Computed values

Within r²SCAN+rVV10, a shorted capacitor of polar (Pca21) Hf0.5Zr0.5O2 (001) between Rh(110) electrodes (8 cation planes thick, ordered alloy, fcc Rh strained to fit the film, abrupt single-domain model, polarization counted from cubic fluorite, at the interface that the polarization points away from) (remark: not checked against measurements) is found to have a vertical distance between the outermost film cations and the electrode's surface plane of 2.86 Å, an intralayer buckling of the electrode's 1st layer of 0.22 Å, a Bader charge per unit area of the electrode half nearer the interface of 1.40 e/nm², a mean QTAIM charge of the outermost O atoms in the film of -1.14 e and a maximum O–cation rumpling at the film's termination (positive for O outward) of 1.44 Å.
Within r²SCAN+rVV10, (001)-oriented polar orthorhombic Hf0.5Zr0.5O2 (space group Pca2_1) between short-circuited zirconium-terminated ZrB2(0001) electrodes (8 cation planes thick, ordered alloy, AlB2-type ZrB2 strained to fit the film, abrupt single-domain model, polarization counted from cubic fluorite, at the interface that the polarization points away from) (remark: not checked against measurements; the film became distorted at an interface) is found to have a vertical distance between the outermost film cations and the electrode's surface plane of 2.96 Å, an intralayer buckling of the electrode's 1st layer of 0.17 Å, a Bader charge per unit area of the electrode half nearer the interface of 6.01 e/nm², a mean QTAIM charge of the outermost O atoms in the film of -1.41 e and a maximum O–cation rumpling at the film's termination (positive for O outward) of 1.60 Å.
the RuO2/AlN/RuO2 stack in short circuit ((0001)-oriented wurtzite film, O-terminated (101) electrodes) (8 cation planes thick, rutile RuO2 strained to fit the film, single domain, at the interface that the polarization points away from) was studied in r²SCAN+rVV10 (remark: not checked against measurements; an electrode reconstructed; an interface reacted), where its vertical distance between the outermost film cations and the electrode's surface plane equals 1.14 Å, its intralayer buckling of the electrode's 1st layer equals 2.33 Å, its Bader charge per unit area of the electrode half nearer the interface equals -5.21 e/nm², its mean QTAIM charge of the outermost N atoms in the film equals -1.47 e and its maximum N–cation rumpling at the film's termination (positive for N outward) equals 2.29 Å.
a shorted capacitor of polar (Pca21) Hf0.5Zr0.5O2 (001) between Si-ended CoSi2(001) electrodes (16 cation planes thick, ordered alloy, fluorite-type CoSi2 strained to fit the film, abrupt single-domain model, polarization counted from cubic fluorite, at the interface that the polarization points away from) was studied in r²SCAN+rVV10 (remark: not checked against measurements; the electrode is strained by up to 5.1%), where its vertical distance between the outermost film cations and the electrode's surface plane equals 2.85 Å, its intralayer buckling of the electrode's 1st layer equals 0.10 Å, its Bader charge per unit area of the electrode half nearer the interface equals 4.17 e/nm², its mean QTAIM charge of the outermost O atoms in the film equals -1.50 e and its maximum O–cation rumpling at the film's termination (positive for O outward) equals 1.22 Å.
Within r²SCAN+rVV10, a short-circuited W(110)/Hf0.5Zr0.5O2(001)/W(110) capacitor with a polar Pca2_1 film (8 cation planes thick, ordered alloy, bcc W strained to fit the film, abrupt single-domain model, polarization counted from cubic fluorite, with 1 O added for each outermost cation at its top interface, polarized away from the top interface, at the interface that the polarization points away from) (remark: not checked against measurements) is found to have a vertical distance between the outermost film cations and the electrode's surface plane of 3.07 Å, an intralayer buckling of the electrode's 1st layer of 0.31 Å, a Bader charge per unit area of the electrode half nearer the interface of 9.86 e/nm², a mean QTAIM charge of the outermost O atoms in the film of -1.19 e and a maximum O–cation rumpling at the film's termination (positive for O outward) of 1.86 Å.